Computed values

Formula	Symmetry	System	Method	Density of states N(E) averaged over approximately EF ± 0.2 eV [states/eV per atom]
Zr2TiNb6	Fmmm	at 9 GPa	WC	1.559
strontium cobalt ruthenium germanide (SrCoRuGe2)	I-4m2, no. 119	-	HISS	0.272